Calculated properties

With r2SCAN meta-GGA, we obtain for Sr3Cu2Ga4 (space group C2/m) an E_f of -0.4 eV per atom.
Calculations on F6FrMn2 (space group Fd-3m, #227) with r2SCAN+U yield an E_f of -3.0 eV per atom.
With r2SCAN meta-GGA, we obtain for In3RhSc12 (space group P4/mmm, #123) an E_f of -0.4 eV per atom.
Calculations on Dy3ErS8Tl4 (space group R-3m, #166) with r2SCAN+rVV10 yield an E_f of -1.7 eV per atom.
With r2SCAN+U, we obtain for FeLuO3 (space group P63cm, #185) an E_f of -2.8 eV per atom.
Calculations on FeSi3Y (space group Cmmm, #65) with r2SCAN meta-GGA yield an E_f of -0.5 eV per atom.
With r2SCAN meta-GGA, we obtain for In6Pd (space group P4/mmm, #123) an E_f of -0.2 eV per atom.
With r2SCAN meta-GGA, we obtain for D019 Ni3Zr (space group P63/mmc, #194) an E_f of -0.4 eV per atom.
Calculations on LaNi5Sn2 (space group Immm, #71) with r2SCAN meta-GGA yield an E_f of -0.2 eV per atom.
With r2SCAN meta-GGA, we obtain for Nb2TaW (space group P4/mmm, #123) an E_f of 0.0 eV per atom.
With r2SCAN+rVV10, we obtain for La4SnBiN (space group Cmcm) an E_f of -1.2 eV per atom.
Calculations on Bi2ZnSe4 (space group C2/m) with r2SCAN+rVV10 yield an E_f of -0.5 eV per atom.
Calculations on CaNiF5 (space group P21/c) with r2SCAN+U yield an E_f of -2.9 eV per atom.
With r2SCAN+rVV10, we obtain for Cs5RbBi2 (space group P-6m2) an E_f of -0.5 eV per atom.
Calculations on Br16Mn3Sn5 (space group Cm, #8) with r2SCAN+U+rVV10 yield an E_f of -0.9 eV per atom.
With r2SCAN meta-GGA, we obtain for Cl3F2Pu2 (space group C2/m, #12) an E_f of -3.0 eV per atom.